Calculated properties

Within PBEsol0, Hf4As2O4BrCl [#1] (remark: doubtful: it includes the strain energy of another functional's geometry) is found to have an enthalpy of mixing ΔH_mix from the P21 end members Hf2AsO2Cl and Hf2AsO2Br of 1.273 meV atom⁻¹.